DFT results

uncovered (111) face of copper, I atom (bonded to 3 Cu of the surface) of adsorbed atomic I, adsorbed at a surface density of 1.14 × 10¹⁴ per cm² by RPBE ΔSCF on r2SCAN+rVV10 geometries (remark: not checked against measurements) → I 3d5/2 core-level shift (CLS) from I bound to H in gas-phase HI after conversion to the vacuum scale by adding the adsorbate-free surface's work function -3.47 eV
a-WO3 surface (4.1 OH nm⁻²) representing the native oxide of tungsten, reaction O-H* + MoOCl4 → O-MoOCl3* + HCl, supercell area of 1.46 nm² by ωB97M-V//r2SCAN+rVV10 (remark: not checked against measurements; one patch of a glass that a learned potential made) → ΔEr for forming the adsorbed products from the non-interacting reactants -0.57 eV, E(separated products) − E(separated reactants) -0.42 eV, energy of desorption of the volatile product 0.15 eV
additional C atom in a-Ta2N, in one cell, at the highest saddle of the easiest endless path, with nearby atoms Ta 2.01, Ta 2.02, Ta 2.21, Ta 2.25, Ta 2.51 Å away, without zero-point energy by r²SCAN (remark: not checked against measurements; for H in metallic glasses such barriers are mostly above the measured ones; a learned potential made the glass) → activation energy of permeation (per atom, from diamond) 0.92 eV, activation energy for diffusion 2.57 eV
SiOₓ (amorphous, x = 1.75, cell formula Si40O70), reaction Si-O + HF → Si-F + H-O of one molecule with one Si-O bond, site selected as typical, Si–O distance 1.62 Å, first shell of 4 O for the attacked Si and 2 Si for the leaving O, Si–O–Si = 135° by r2SCAN on r2SCAN+rVV10 geometries (remark: not checked against measurements; the glass is a bond-switching model) → reactant complex energy with respect to the isolated molecule and the empty glass -0.35 eV
H_i in a-In-Zn-O (In:Zn = 2:1), mean across samples by HSE06 (relaxed in HSE06) + transition-state theory with r2SCAN prefactors (remark: a learned potential made the glass; the activation energy is too high, to judge by measurements) → log10 D (cm²/s) at 100 °C, EF at the CBM, with trapping in charge state -1 -18.8, log10 D (cm²/s) at 200 °C, EF at the CBM, with trapping in charge state -1 -15.1, log10 D (cm²/s) at 300 °C, EF at the CBM, with trapping in charge state -1 -12.7, log10 D (cm²/s) at 400 °C, EF at the CBM, with trapping in charge state -1 -11.0
CF3COOH adsorbed on amorphous SiO2 with 4.1 F per nm², associative (non-dissociative) adsorption at 0.69 nm⁻² by r2SCAN+rVV10 (remark: one small patch, and a learned potential made the glass; the surface is metastable, as it has a lower form) → minimum H···O distance of the O–H···O hydrogen bonds donated by the adsorbate 1.82 angstrom, largest O-H bond length change upon adsorption 0.013 angstrom, largest C-F bond length change upon adsorption 0.009 angstrom, largest C-O bond length change upon adsorption -0.006 angstrom
HBr/Si(100) at a coverage of 1.7 HBr per nm² (starting from the clean p(2×2) buckled-dimer surface), recoil ejection of Br from the surface, Br knocked outward at 0° to the surface normal, no atom higher, 1 Br-Si bond to the substrate, 1.18 nm² supercell at 0 K by r2SCAN+rVV10 on r2SCAN geometries (remark: the same calculation in r2SCAN missed its lab check on differences between elements' cohesive energies) → energy cost of removing a neutral bromine atom with all atomic positions fixed 3.76 eV
gaseous 1,3-C4H6, name: 1,3-butadiene by binary-encounter-Bethe (BEB) theory on Hartree-Fock orbitals with an ωB97M-V threshold (remark: not checked against measurements) → peak position of the electron-impact ionization cross section 74 eV